{"formula": "yttrium cobalt germanide YCo2Ge2", "sg": "Cmme", "case": "Al_Co center (5-fold site), substituted fraction x = 1/12", "xc": "GGA-PBEsol", "substitution energy E_sub [eV]": 0.7}
{"formula": "zirconium silicide Zr2Si", "sg": "I4/mcm", "case": "Sb_Si center, substituted fraction x = 1/8", "xc": "r²SCAN+SOC", "substitution energy E_sub [eV]": 0.5}
{"formula": "niobium tungsten aluminum carbide Nb2WAlC2", "sg": "P3m1", "case": "Cr_W center (3-fold site), substituted fraction x = 1/8", "xc": "GGA-PBEsol", "remark": "doubtful: the cells may differ in a second way, such as a distortion that only some of them made, so their differences needn't come from the stated change", "substitution energy E_sub [eV]": -0.1}
{"formula": "tetragonal Pt3Al", "sg": "P4/mbm", "case": "Zr_Al center, substituted fraction x = 1/8", "xc": "mBEEF", "remark": "doubtful: it includes the strain energy of another functional's geometry", "substitution energy E_sub [eV]": -1.6}
{"formula": "Zr-Ti-Ir-In compound Zr2TiIr2In3", "sg": "Amm2", "case": "Nb_Zr center, substituted fraction x = 1/6", "xc": "HSE", "substitution energy E_sub [eV]": 1.3}
{"formula": "Hf-Mn compound HfMn", "sg": "Fd-3m", "case": "Y_Hf center, substituted fraction x = 1/12", "xc": "GGA-PBEsol", "remark": "doubtful", "substitution energy E_sub [eV]": 1.1}
{"formula": "cadmium mercury zinc telluride CdHg4Zn2Te7", "sg": "Imm2", "case": "Bi_Te center (site 3 of 7), substituted fraction x = 1/14", "xc": "HSE", "remark": "doubtful: it includes the strain energy of another functional's geometry", "substitution energy E_sub [eV]": 1.8}
{"formula": "ZrS2I2", "case": "Te_S center (site 2 of 2) in a sheet, substituted fraction x = 1/12", "xc": "r²SCAN", "substitution energy E_sub [eV]": 0.8}
{"formula": "Y3Ag2Al7", "sg": "C2/m", "case": "Ga substituting for Al (6-fold site), 1 in 21", "xc": "r²SCAN+SOC", "remark": "doubtful: it includes the strain energy of another functional's geometry", "substitution energy E_sub [eV]": 0.0}
{"formula": "Ti4C2SbP", "sg": "P-6m2", "case": "Ge_Sb center, substituted fraction x = 1/4", "xc": "r²SCAN+SOC", "substitution energy E_sub [eV]": -0.6}
{"formula": "double perovskite Ba2YSbO6", "sg": "Fm-3m", "case": "Sn substituting for Sb, 1 in 4", "xc": "GGA-PBEsol", "substitution energy E_sub [eV]": 1.8}
{"formula": "Sr2Ir3AuGa4", "sg": "C222", "case": "Pb substituting for Ga (site 1 of 3), 1 in 12", "xc": "HSE", "remark": "doubtful: it includes the strain energy of another functional's geometry", "substitution energy E_sub [eV]": 1.3}
{"formula": "Mo", "sg": "Im-3m", "case": "Na_Mo center, substituted fraction x = 1/32", "xc": "TPSS", "remark": "doubtful: it includes the strain energy of another functional's geometry", "substitution energy E_sub [eV]": 3.4}
{"formula": "Ti5V3C2N2", "sg": "Cm", "case": "B_C center (next to 3 Ti and 3 V), substituted fraction x = 1/4", "xc": "r²SCAN", "substitution energy E_sub [eV]": 1.0}
{"formula": "mercury selenide HgSe", "sg": "P4_2/mnm", "case": "Li_Hg center, substituted fraction x = 1/16", "xc": "MACE-MPA-0+D3(BJ) (machine-learned potential)", "substitution energy E_sub [eV]": -1.8}
{"formula": "Ti-Ta-In compound Ti3TaIn2", "sg": "P4/mmm", "case": "Nb_Ta center, substituted fraction x = 1/4", "xc": "PET-OMAD-S (machine-learned potential)", "substitution energy E_sub [eV]": -0.1}
{"formula": "V3W3Mo", "sg": "P-1", "case": "Ti substituting for Mo, 1 in 4", "xc": "r²SCAN", "substitution energy E_sub [eV]": 0.4}
{"formula": "ScNi2", "sg": "Fd-3m", "case": "Hf substituting for Sc, 1 in 8", "xc": "r²SCAN", "substitution energy E_sub [eV]": 0.1}
{"formula": "Ni-Ag-Cu-Sn compound Ni8AgCu4Sn3", "sg": "Pmmm", "case": "In_Sn center (site 1 of 2), substituted fraction x = 1/6", "xc": "r²SCAN", "substitution energy E_sub [eV]": 0.2}
{"formula": "MgO", "sg": "Fm-3m", "case": "Re substituting for Mg, 1 in 27", "xc": "GGA-PBEsol", "substitution energy E_sub [eV]": 7.7}
{"formula": "Fe-Rh-Ni compound FeRhNi6", "sg": "P4/mmm", "case": "Mn_Fe center, substituted fraction x = 1/4", "xc": "GGA-PBEsol", "substitution energy E_sub [eV]": 0.0}
{"formula": "Ra-Cd-Bi compound Ra2CdBi2", "sg": "C2/c", "case": "In_Cd center, substituted fraction x = 1/6", "xc": "r²SCAN", "substitution energy E_sub [eV]": 0.4}
{"formula": "cobalt platinum germanide CoPtGe2", "sg": "P2_1/m", "case": "Fe_Co center, substituted fraction x = 1/8", "xc": "SevenNet-l3i5 (machine-learned potential)", "substitution energy E_sub [eV]": 0.2}
{"formula": "CaYPt2", "sg": "Fm-3m", "case": "Ir substituting for Pt, 1 in 16", "xc": "HSE", "substitution energy E_sub [eV]": 1.2}